Simulation summary

We ran DFT-r2SCAN on Pb on Si's site in HfSiO4 (I41/amd) (remark: this charge state isn't settled) and found that its nearest-neighbour Pb–O distance, charge state +3 is 1.93 Å, its displacement of Pb from the lattice site in charge state +3 is 1.32 Å, its nearest-neighbour Pb–O distance, charge state +1 is 1.91 Å, its displacement of Pb from the lattice site in charge state +1 is 0.69 Å, its nearest-neighbour Pb–O distance, charge state 0 is 1.93 Å and its displacement of Pb from the lattice site in charge state 0 is 0.18 Å.
When Zr-site Pb (Pb_Zr) in ordered Hf0.5Zr0.5O2 (P2_1) (ordered alloy) is calculated with DFT-r2SCAN (remark: this charge state isn't settled), the nearest-neighbour Pb–O distance, charge state +2 is 2.07 Å and the displacement of Pb from the lattice site in charge state +2 is 0.14 Å.